Within r2SCAN on HSE06 geometries, Ti_i in m-HfO2 (charge +3, spin 1/2, about C1 symmetry, nucleus: O with 1 Ti at 1.95 Å and 3 Hf at 2.13 to 2.23 Å, 1.95 Å from the atom with the most spin) is found to have a nuclear quadrupole coupling constant of ¹⁷O of -0.69 MHz and a net unpaired spin inside the atomic Voronoi polyhedron of 0.046 electrons. the decomposition of surface-bound CH2C(C)NH2 to surface-bound CHC(C)NH2 and hydrogen adatom on Co(0001) was studied in r2SCAN+rVV10//rev-vdW-DF2 (remark: the same calculation in rev-vdW-DF2 missed its lab check), where its forward activation barrier from the adsorbed reactant equals 0.70 eV.